First-principles data

[r²SCAN shifted to the HSE06 gap] SrMgB2O5 (P21/c): refractive index at 589 nm (along a) = 1.62, refractive index at 589 nm (along b) = 1.68, refractive index at 589 nm (perpendicular to the ab plane) = 1.68
[r²SCAN+rVV10] C10H10F2O6 (P-1): electron mass (at 16° from a) = 6.9 m_e, electron mass (at 19° from [11−1]) = 27 m_e, electron mass (at 11° from [1−1−1]) = 38 m_e